splitting of surface-bound SiH<sub>3</sub>CH<sub>3</sub> into adsorbed SiH<sub>2</sub>CH<sub>3</sub> and one hydrogen adatom on the silicon-terminated (112) face of tetragonal MoSi<sub>2</sub> precovered with 14.5 fluorine atoms per square nanometer, lateral cell area: 1.24 nm² / rev-vdW-DF2 (remark: the layer has a lower arrangement that the search missed; the surface itself rearranges; the layer rearranges into a higher form than its reference, and a lower one may exist; may include a further rebuilding of the surface) / transition-state Si–H bond length for the bond being broken 2.04 angstrom / absolute value of the transition-state imaginary frequency, frozen slab 822 cm⁻¹ / net charge on the adsorbate at the saddle point (Bader partitioning) -0.02 e / E<sub>ZPE</sub>(TS) − E<sub>ZPE</sub>(IS) -0.04 eV